According to PBEsol+DMFT at 600 K with a fixed double counting, paramagnetic, Ni3In2S2 (space group R-3m) has a band gap of the paramagnetic state from DMFT of 0.0 eV, a DMFT mass enhancement of 1.30, a γ per formula unit (DMFT) of 7.1 mJ/(mol K²), a largest single-axis instantaneous local moment from dynamical mean-field theory of 0.98 μB and a largest persistent on-site moment along one axis in the paramagnetic DMFT solution of 0.10 μB.